With hybrid DFT (HSE06), we obtain for Cu<sub>3</sub>NiTe<sub>2</sub>Se<sub>2</sub> (Cmm2, no. 35) a formation energy of -0.1 eV atom⁻¹.
Calculations on Sn<sub>2</sub>Ge<sub>3</sub>Te<sub>5</sub> (R3m, no. 160) with r2SCAN+rVV10 yield a lattice parameter along the a axis of 4.283 Å and a unit-cell parameter c of 54.89 Å.
Calculations on Ga substituting for Sn in SnGe2As4 (P-42m) (1 in 4) with optPBE-vdW (remark: doubtful: it includes the strain energy of another functional's geometry) yield a substitutional energy of 0.1 eV.
With HISS, we obtain for an atomically thin sheet of BiInTe<sub>3</sub> (P2<sub>1</sub>/m, no. 11) (2 ML) a calculated minimum direct band gap of 1.274 eV.
With hybrid DFT (HSE06), we obtain for MgGa<sub>2</sub>Al<sub>2</sub>(100) surface (I4/mmm, no. 139) (film thickness 6.2 Å) a N(E) within ~0.2 eV of E<sub>F</sub> of 0.314 states/eV per atom.
With hybrid DFT (HSE06), we obtain for a neutral nickel vacancy (V<sub>Ni</sub>) in RuNiCu (P3m1, no. 156) (27-site supercell, all Δμ = 0 relative to the elemental phases) (remark: doubtful: it includes the strain energy of another functional's geometry) a ΔE<sub>f</sub> of 1.6 eV.
With hybrid DFT (HSE06), we obtain for Nb3V3Mo6Si4 (P1) a N(E) within ~0.4 eV of E<sub>F</sub> of 0.319 states/eV per atom and a mixing energy relative to V<sub>3</sub>Mo<sub>3</sub>Si<sub>2</sub> and Nb<sub>3</sub>Mo<sub>3</sub>Si<sub>2</sub> in the R32 structure of 26.33 meV/atom.
Calculations on ZrTi<sub>2</sub>Nb<sub>2</sub>N<sub>5</sub>(110) surface (I4mm, no. 107) (film thickness 8.7 Å) with optB88-vdW (remark: doubtful: it includes the strain energy of another functional's geometry) yield a surface energy per unit area of 1.5 J/m2.
With WC, we obtain for substitutional iron on the ruthenium site (Fe<sub>Ru</sub>) in WMoRu<sub>3</sub>Co<sub>3</sub> (P-6m2, no. 187) (sublattice concentration 1/9) (remark: doubtful: it includes the strain energy of another functional's geometry) a substitutional energy of 0.1 eV.
With DFT (LDA), we obtain for neutral bromine on the chlorine site (Br<sub>Cl</sub>) in Sr<sub>3</sub>AsClBr<sub>2</sub> (P4/mmm, no. 123) (28-site supercell, all Δμ = 0 relative to the elemental phases) (remark: doubtful: it includes the strain energy of another functional's geometry) a ΔE<sub>f</sub> of 0.2 eV.
Calculations on CsRbTe3 (Cmc21) with AM05 yield a conduction-band effective mass of 0.50 m₀.
Calculations on Mn<sub>2</sub>Ag<sub>2</sub>AlS<sub>6</sub> (C2/m, no. 12) with DFT (LDA) yield a net spin moment of 0.5 Bohr magnetons per atom.